First-principles data

Task: estimate the r2SCAN+rVV10//rev-vdW-DF2 result for the reaction Ru(cymene)(chd)* → Ru(cyclo[C(CH(CH2)(CH3))CHCHC(CH3)CHCH])(chd)* + H* on Ru(10-15) (chd: 1,3-cyclohexadiene, cymene: p-cymene) (remark: the same calculation in rev-vdW-DF2 missed its lab check; an adsorbate's ring lies on the surface, and has nearly left its metal).
Answer: activation barrier relative to the adsorbed reactant 0.65 eV

Task: estimate the r2SCAN on HSE06 geometries result for the Nb_Zr-Y_Zr associate in monoclinic zirconia (charge -1, spin 1/2, about C1 symmetry).
Answer: net spin magnetization summed over all Nb sites 0.72 electrons, net spin magnetization summed over all O sites 0.20 electrons, net spin magnetization summed over all Y sites 0.00 electrons and net spin magnetization summed over all Zr sites 0.08 electrons

Task: estimate the r2SCAN-D4//ωB97X-D3(BJ) result for the gas-phase protolysis MoH2Cp2 + HN(CH3)2 → MoH(N(CH3)2)Cp2 + H2 (remark: the same calculation in ωB97M-V missed its lab check on transition metals' reaction enthalpies).
Answer: ΔH of reaction at 298 K 41.8 kJ mol⁻¹

Task: estimate the RPBE//rev-vdW-DF2 result for the dissociation of adsorbed H₂ into 2 H adatoms on Ir(111) at a Cp coverage of 1.2 nm⁻² (1.61 nm² cell) (remark: the saddle is mainly another motion than the bond's breaking).
Answer: activation barrier relative to the adsorbed reactant 0.22 eV, transition-state energy relative to the separately adsorbed products 0.93 eV and apparent activation barrier, referenced to the gas-phase reactant 0.23 eV

Task: estimate the r²SCAN result for cubic BN (F-43m) with Si on 3.12% of the B sites (2.7×10²¹ cm⁻³) (periodic array of neutral dopants, at the undoped r2SCAN lattice, no spin-orbit coupling) (remark: not checked against measurements).
Answer: number of free electrons donated by each dopant atom 1

Q: What does r²SCAN give for Bi on Ge's site next to interstitial F in diamond-cubic Ge (space group Fd-3m) (at the measured lattice, charge 0, C3v symmetry) (remark: the cell may be too small; may depend on the cell's size and k-points)?
A: The d(F–Ge) at the defect is 1.950 Å and the total magnetic moment (spin contribution) is 0 μB.

Task: estimate the r²SCAN result for an O atom (bonded to 1 In, 1 Ga and 1 Zn; 3.17 Å from the defect) at an O vacancy (charge +2; the missing O was bonded to 1 In, 1 Ga and 1 Zn; nearest metals In at 2.3 Å, Zn at 2.7 Å, Zn at 2.7 Å, Ga at 3.2 Å and Ga at 3.4 Å) in amorphous oxide with a metal composition of In:Ga:Zn = 4:2:3 (remark: such values missed their lab check; a learned potential made the glass; includes a lasting rearrangement of the glass).
Answer: ¹⁷O quadrupole coupling C_Q (eQV_zz/h) 4.48 MHz and EFG tensor asymmetry 0.60

Q: What does r2SCAN+rVV10//rev-vdW-DF2 give for SiH₂Cl₂(ads) → SiH₂Cl(ads) + Cl(ads) on C54 TiSi₂(111) (Si termination, C₆H₆ precoverage 1.7 nm⁻²) (1.82 nm² cell) (remark: the same calculation in rev-vdW-DF2 missed its lab check on clean surfaces' barriers; it may split as it lands; the saddle has no imaginary mode on a rigid slab)?
A: The activation barrier relative to the adsorbed reactant is 0.31 eV.

Task: estimate the r2SCAN+rVV10 result for the etch step (*O)2Si(CH3)2 + HF(g) + H2O(g) → (*O)2SiF(CH3) + CH4(g) + H2O(g) (HF replacing CH3, with H2O as the proton's relay) on a-SiO₂ with 4.1 Si-CH₃ groups/nm² (at the Si that starts bonded to O at 1.64, O at 1.65, C at 1.84 and C at 1.85 Å, whose 1.85 Å bond breaks, 1.45 nm² cell) (remark: this method missed its lab check on barriers; may include the release of crowding strain; one patch of a glass that a learned potential made; one site of one small amorphous model).
Answer: intrinsic activation barrier (referenced to the adsorbed reactants) 2.06 eV

Q: What does r2SCAN with semicore states give for an O atom (bonded to 2 In and 2 Zn at 1.88 to 2.22 Å) in amorphous In-Ga-Zn oxide (In:Ga:Zn = 2:1:3) (defect-free, quenched sample 3) (remark: such values missed their lab check; a learned potential made the glass)?
A: The ¹⁷O quadrupole coupling C_Q (eQV_zz/h) is 3.26 MHz.

Task: estimate the HSE06-D3//r2SCAN+rVV10 result for B2H6 adsorbed on fluorinated rutile TiO2(110), with 5.2 terminal F and 5.2 bridging F per nm² (coverage 0.87 per nm², reacted: split into B2H5F (with F from the surface, unbound) and HF (with F from the surface, unbound), 1 B-H bond opened) (remark: not checked against measurements; electrons probably enter the slab's conduction band, so it's sensitive to the cell and method; depends on the slab's thickness; the surface is metastable, as it has a lower form; other products may be lower).
Answer: reactive adsorption energy from the gas (negative if exothermic) -0.69 eV

Task: estimate the r2SCAN+rVV10//rev-vdW-DF2 result for Si₃H₈ at Si-terminated MoSi₂(112) (tetragonal polymorph) precovered by 1.8 C₆H₆ per nm² (1.65 nm² cell) (remark: the same calculation in rev-vdW-DF2 missed its lab check on clean surfaces).
Answer: chemisorption or physisorption energy (negative if bound) -0.63 eV

Task: estimate the r2SCAN+rVV10 result for SiF₄ over fluorinated rutile SnO₂(110) bearing F at 4.7 nm⁻² in terminal and 4.7 nm⁻² in bridging sites (coverage 0.78 per nm², intact).
Answer: deformation energy of the surface 0.01 eV, E_def(adsorbate) 0.02 eV, adsorbate-surface interaction energy relative to the deformed fragments -0.43 eV, adsorption energy contribution from nonlocal vdW correlation -0.20 eV, ΔZPE_ads 0.02 eV and harmonic wavenumber of the highest-frequency adsorbate mode 1038 cm-1

Task: estimate the r2SCAN-D4/SMD//B3LYP-D4 result for the aqueous cleavage of the Si-Ge bond of SiH(OH)2-GeH3 (a cluster model of SiGe) by OH⁻ with N(CH3)4⁺ (3 further explicit waters, etchant at 1 mol/L, its parts already together, associative path) (remark: this method missed its lab check; in ωB97M-V/SMD it lies below a neighboring minimum, so is no barrier from that side).
Answer: ΔG‡(TS2) with respect to the separated reactants for Si–Ge bond scission at 25 °C -5.2 kJ mol⁻¹

Q: What does r²SCAN give for La at the Σ9 (114)[1-10] symmetric tilt grain boundary in bcc Mo (substituting on the most compressed Mo site, one solute atom per 0.84 nm²) (remark: this method missed its lab check)?
A: The impurity segregation energy with respect to the substitutional position in bulk Mo (negative = attractive) is -0.28 eV.

Q: What does HSE06 give for O_i near the SiO₂/Al₀.₂₅Ga₀.₇₅N interfaces (polar faces of Al₀.₂₅Ga₀.₇₅N) (5.1 Å into the Al0.25Ga0.75N from interface 2, the N face, (000-1), of Al0.25Ga0.75N against SiO2, bonded to 2 Al + 2 Ga at charge +2, bonded to 3 Al at charge -2) (remark: one site in one model; includes a wider rearrangement of the stack; the defect moves or rebonds away from this site; this method missed its lab check)?
A: The U_eff = E(q+1) + E(q−1) − 2E(q) at q = +1 is 0.46 eV and the U_eff = E(q+1) + E(q−1) − 2E(q) at q = 0 is 1.66 eV.